Compound & Space group & Theory & Result \\
\hline
HfGaGe & Imma, No. 74 & HISS & V/N 17.5 Å3/atom \\
BaSc₂HfO₆ & R3, No. 146 & SevenNet-0 (machine-learned potential) & compression modulus 127 GPa \\